DFT results

At the DFT (r2SCAN) level, an added carbon atom in amorphous Ru$_{37}$Ta$_{37}$N$_{26}$ (in one cell, at the most stable site, with nearby atoms Ru 2.08, Ta 2.08, Ru 2.10, Ru 2.11, Ta 2.24, Ta 2.28 Å away) (remark: a learned potential made the glass) shows a vibrational frequency of C in the fixed host (lowest of three modes) of 487 cm⁻¹, a vibrational frequency of C in the fixed host (middle of three modes) of 595 cm⁻¹ and a vibrational frequency of C in the fixed host (highest of three modes) of 658 cm⁻¹.